- Cu, (001) film, about 11 Å thick, with Pd for the outermost Cu: WC calculated VBM–CBM gap 0.00 eV
- 3R-molybdenum disulphide, two-dimensional (2D) nanosheet, 3 layers: HSE06@PBE (remark: doubtful) E_vac − E_CBM 3.98 eV; vs experiment: MoS2 (P63/mmc): electron affinity = 4 eV
- MgHgO2 (P3m1), (11-20) surface, 6.7 Å film: MACE-MPA-0+D3(BJ) (machine-learned potential) surface energy γ 0.59 J m-2
- rubidium magnesium hydride (#221), neutral magnesium self-interstitial (Mgᵢ), 40-atom cell: PBE0@PBE calculated widest DOS gap near the Fermi level E_F 2.155 eV, calculated HOMO-LUMO gap 1.840 eV